DFT results

According to r2SCAN+rVV10, antipolar orthorhombic (Pbca) Hf0.5Zr0.5O2 with K on 6.25% of the cation sites and compensating vacancies on 4.69% of the O sites (stress-free, one quasi-random Hf15Zr15K2O61 cell) (remark: not checked against measurements) has a shortest lattice parameter of the pseudocubic cell of 5.001 angstrom, a second-longest pseudocubic lattice parameter of 5.130 angstrom and a longest edge of the pseudocubic cell of 5.258 angstrom.
According to r2SCAN+rVV10, antipolar Pbca-HfO<sub>2</sub> with 12.5% of the host cations replaced by titanium (on a (111) polar-phase template at +2% epitaxial strain, in its own energetically favored orientation, one Hf<sub>28</sub>Ti<sub>4</sub>O<sub>64</sub> quasirandom configuration) (remark: not checked against measurements) has a shortest lattice parameter of the pseudocubic cell of 5.001 angstrom, a second-longest pseudocubic lattice parameter of 5.057 angstrom and a longest edge of the pseudocubic cell of 5.240 angstrom.
At the r2SCAN level, antipolar orthorhombic (Pbca) Hf0.5Zr0.5O2 with Zn on 3.12% of the cation sites and compensating vacancies on 1.56% of the O sites (clamped to the polar phase's (001) plane at 0% biaxial strain, in its own lowest orientation, one quasi-random Zr16Hf15ZnO63 cell) (remark: not checked against measurements) shows a shortest lattice parameter of the pseudocubic cell of 5.049 angstrom, a second-longest pseudocubic lattice parameter of 5.078 angstrom and a longest edge of the pseudocubic cell of 5.260 angstrom.
According to PBEsol, antipolar orthorhombic (Pbca) HfO<sub>2</sub> co-doped with 6.25 cat.% Y and 6.25 cat.% Nb (on a (001) polar-phase template at +2% epitaxial strain, in its own energetically favored orientation, one Hf<sub>28</sub>Y<sub>2</sub>Nb<sub>2</sub>O<sub>64</sub> quasirandom configuration) (remark: not checked against measurements) has a shortest lattice parameter of the pseudocubic cell of 4.924 angstrom, a second-longest pseudocubic lattice parameter of 5.130 angstrom and a longest edge of the pseudocubic cell of 5.341 angstrom.
At the r2SCAN+rVV10 level, tetragonal (P42/nmc) HfO2 with Lu on 6.25% of the cation sites and compensating vacancies on 1.56% of the O sites (clamped to the polar phase's (001) plane at -2% biaxial strain, in its own lowest orientation, one quasi-random Hf30Lu2O63 cell) (remark: not checked against measurements) shows a shortest lattice parameter of the pseudocubic cell of 4.929 angstrom, a second-longest pseudocubic lattice parameter of 5.104 angstrom and a longest edge of the pseudocubic cell of 5.134 angstrom.
According to PBEsol, polar orthorhombic (Pca21) HfO<sub>2</sub> with Gd on 6.25% of the cation sites and compensating vacancies on 1.56% of the O sites (on a (111) polar-phase template at +1% epitaxial strain, in its own energetically favored orientation, one Hf<sub>30</sub>Gd<sub>2</sub>O<sub>63</sub> quasirandom configuration) (remark: not checked against measurements) has a shortest lattice parameter of the pseudocubic cell of 5.058 angstrom, a second-longest pseudocubic lattice parameter of 5.094 angstrom and a longest edge of the pseudocubic cell of 5.265 angstrom.
According to r2SCAN+rVV10, P42/nmc tetragonal ZrO<sub>2</sub> containing 3.12% gallium and 3.12% vanadium on the metal sites (no applied stress, one SQS realization with cell contents Zr<sub>30</sub>GaVO<sub>64</sub>) (remark: not checked against measurements) has a shortest lattice parameter of the pseudocubic cell of 5.073 angstrom, a second-longest pseudocubic lattice parameter of 5.078 angstrom and a longest edge of the pseudocubic cell of 5.201 angstrom.
According to r2SCAN+rVV10, polar orthorhombic (Pca21) ZrO2 with Be on 3.12% of the cation sites and compensating vacancies on 1.56% of the O sites (clamped to the polar phase's (001) plane at 0% biaxial strain, in its own lowest orientation, one quasi-random Zr31BeO63 cell) (remark: not checked against measurements) has a shortest lattice parameter of the pseudocubic cell of 5.076 angstrom, a second-longest pseudocubic lattice parameter of 5.077 angstrom and a longest edge of the pseudocubic cell of 5.270 angstrom.
According to HSE06, monoclinic (P21/c) HfO2 with La on 6.25% of the cation sites and W on 3.12% of the cation sites (stress-free, one quasi-random Hf29La2WO64 cell) (remark: not checked against measurements) has a shortest lattice parameter of the pseudocubic cell of 5.166 angstrom, a second-longest pseudocubic lattice parameter of 5.196 angstrom and a longest edge of the pseudocubic cell of 5.352 angstrom.
At the r2SCAN level, polar o-Hf<sub>0.5</sub>Zr<sub>0.5</sub>O<sub>2</sub> with 6.25% of the cations replaced by Sn (on a (111) polar-phase template at 0% epitaxial strain, in its own energetically favored orientation, one Hf<sub>15</sub>Zr<sub>15</sub>Sn<sub>2</sub>O<sub>64</sub> quasirandom configuration) (remark: not checked against measurements) shows a shortest lattice parameter of the pseudocubic cell of 5.045 angstrom, a second-longest pseudocubic lattice parameter of 5.078 angstrom and a longest edge of the pseudocubic cell of 5.277 angstrom.
At the PBEsol level, HfO<sub>2</sub>:La,H (antipolar Pbca, La = 3.12% of cations, H = 1.56% of anions) (no applied stress, one SQS realization with cell contents Hf<sub>31</sub>LaO<sub>63</sub>H) (remark: not checked against measurements) shows a shortest lattice parameter of the pseudocubic cell of 5.009 angstrom, a second-longest pseudocubic lattice parameter of 5.064 angstrom and a longest edge of the pseudocubic cell of 5.227 angstrom.
According to r2SCAN, polar orthorhombic (Pca21) HfO2 with La on 12.5% of the cation sites and compensating vacancies on 3.12% of the O sites (clamped to the polar phase's (001) plane at +2% biaxial strain, in its own lowest orientation, one quasi-random Hf28La4O62 cell) (remark: not checked against measurements) has a shortest lattice parameter of the pseudocubic cell of 5.057 angstrom, a second-longest pseudocubic lattice parameter of 5.209 angstrom and a longest edge of the pseudocubic cell of 5.395 angstrom.
According to LDA, Hf<sub>0.5</sub>Zr<sub>0.5</sub>O<sub>2</sub> in the tetragonal P42/nmc structure with Na replacing 6.25% of the cations, charge-balanced by vacancies on 4.69% of the O sites (no applied stress, one SQS realization with cell contents Hf<sub>15</sub>Zr<sub>15</sub>Na<sub>2</sub>O<sub>61</sub>) (remark: not checked against measurements; the tetragonal cell is distorted, and is tetragonal only on average) has a shortest lattice parameter of the pseudocubic cell of 5.043 angstrom, a second-longest pseudocubic lattice parameter of 5.052 angstrom and a longest edge of the pseudocubic cell of 5.060 angstrom.
At the PBEsol level, antipolar orthorhombic (Pbca) HfO2 with Sc on 12.5% of the cation sites and compensating vacancies on 3.12% of the O sites (clamped to the polar phase's (111) plane at 0% biaxial strain, in its own lowest orientation, one quasi-random Hf28Sc4O62 cell) (remark: not checked against measurements) shows a shortest lattice parameter of the pseudocubic cell of 5.022 angstrom, a second-longest pseudocubic lattice parameter of 5.051 angstrom and a longest edge of the pseudocubic cell of 5.202 angstrom.
According to LDA, substoichiometric antipolar Pbca Hf<sub>0.5</sub>Zr<sub>0.5</sub>O<sub>2</sub> missing 1.56% of its oxygen atoms, with the vacancies uncompensated (on a (001) polar-phase template at +2% epitaxial strain, in its own energetically favored orientation, one Hf<sub>16</sub>Zr<sub>16</sub>O<sub>63</sub> quasirandom configuration) (remark: not checked against measurements) has a shortest lattice parameter of the pseudocubic cell of 4.882 angstrom, a second-longest pseudocubic lattice parameter of 5.097 angstrom and a longest edge of the pseudocubic cell of 5.301 angstrom.
According to r2SCAN+rVV10, tetragonal (P42/nmc) ZrO2 with Ca on 6.25% of the cation sites and Mo on 6.25% of the cation sites (stress-free, one quasi-random Zr28Ca2Mo2O64 cell) (remark: not checked against measurements) has a shortest lattice parameter of the pseudocubic cell of 5.095 angstrom, a second-longest pseudocubic lattice parameter of 5.126 angstrom and a longest edge of the pseudocubic cell of 5.199 angstrom.
At the PBEsol level, antipolar orthorhombic (Pbca) Hf0.5Zr0.5O2 with Y on 12.5% of the cation sites and compensating vacancies on 3.12% of the O sites (clamped to the polar phase's (001) plane at +2% biaxial strain, in its own lowest orientation, one quasi-random Hf14Zr14Y4O62 cell) (remark: not checked against measurements) shows a shortest lattice parameter of the pseudocubic cell of 4.992 angstrom, a second-longest pseudocubic lattice parameter of 5.174 angstrom and a longest edge of the pseudocubic cell of 5.350 angstrom.
According to PBEsol, antipolar orthorhombic (Pbca) HfO2 with C on 1.56% of the anion sites and compensating vacancies on 1.56% of the O sites (stress-free, Hf32CO62 cell) (remark: not checked against measurements) has a shortest lattice parameter of the pseudocubic cell of 4.996 angstrom, a second-longest pseudocubic lattice parameter of 5.068 angstrom and a longest edge of the pseudocubic cell of 5.220 angstrom.
According to PBEsol, Hf<sub>0.75</sub>Zr<sub>0.25</sub>O<sub>2</sub> in the orthorhombic Pbcn structure with 6.25% La on the cation sublattice and 1.56% charge-compensating vacancies on the O sublattice (no applied stress, one SQS realization with cell contents Hf<sub>23</sub>Zr<sub>7</sub>La<sub>2</sub>O<sub>63</sub>) (remark: not checked against measurements) has a shortest lattice parameter of the pseudocubic cell of 4.995 angstrom, a second-longest pseudocubic lattice parameter of 5.205 angstrom and a longest edge of the pseudocubic cell of 5.629 angstrom.
According to r2SCAN+rVV10, polar orthorhombic (Pca21) Hf0.5Zr0.5O2 (clamped to the polar phase's (011) plane at -2% biaxial strain, in its own lowest orientation, one quasi-random Hf16Zr16O64 cell) (remark: not checked against measurements) has a shortest lattice parameter of the pseudocubic cell of 5.047 angstrom, a second-longest pseudocubic lattice parameter of 5.054 angstrom and a longest edge of the pseudocubic cell of 5.145 angstrom.
According to LDA, neodymium-doped ZrO<sub>2</sub>, monoclinic P21/c polymorph, 6.25% cation-site substitution, 1.56% of O sites vacant as compensation (on a (001) polar-phase template at 0% epitaxial strain, in its own energetically favored orientation, one Zr<sub>30</sub>Nd<sub>2</sub>O<sub>63</sub> quasirandom configuration) (remark: not checked against measurements) has a shortest lattice parameter of the pseudocubic cell of 5.039 angstrom, a second-longest pseudocubic lattice parameter of 5.234 angstrom and a longest edge of the pseudocubic cell of 5.250 angstrom.
According to LDA, polar orthorhombic (Pca21) Hf<sub>0.5</sub>Zr<sub>0.5</sub>O<sub>2</sub> with La on 12.5% of the cation sites and compensating vacancies on 3.12% of the O sites (on a (001) polar-phase template at -2% epitaxial strain, in its own energetically favored orientation, one Hf<sub>14</sub>Zr<sub>14</sub>La<sub>4</sub>O<sub>62</sub> quasirandom configuration) (remark: not checked against measurements) has a shortest lattice parameter of the pseudocubic cell of 4.966 angstrom, a second-longest pseudocubic lattice parameter of 5.123 angstrom and a longest edge of the pseudocubic cell of 5.266 angstrom.
According to PBEsol, centrosymmetric orthorhombic (Pbcn) Hf<sub>0.5</sub>Zr<sub>0.5</sub>O<sub>2</sub> with Mg dopants on 6.25% and W dopants on 6.25% of the metal sites (no applied stress, one SQS realization with cell contents Hf<sub>14</sub>Zr<sub>14</sub>Mg<sub>2</sub>W<sub>2</sub>O<sub>64</sub>) (remark: not checked against measurements) has a shortest lattice parameter of the pseudocubic cell of 4.912 angstrom, a second-longest pseudocubic lattice parameter of 5.188 angstrom and a longest edge of the pseudocubic cell of 5.693 angstrom.
According to r2SCAN+rVV10, antipolar Pbca-ZrO<sub>2</sub> with 12.5% of the host cations replaced by cerium (on a (001) polar-phase template at +2% epitaxial strain, in its own energetically favored orientation, one Zr<sub>28</sub>Ce<sub>4</sub>O<sub>64</sub> quasirandom configuration) (remark: not checked against measurements) has a shortest lattice parameter of the pseudocubic cell of 5.005 angstrom, a second-longest pseudocubic lattice parameter of 5.215 angstrom and a longest edge of the pseudocubic cell of 5.413 angstrom.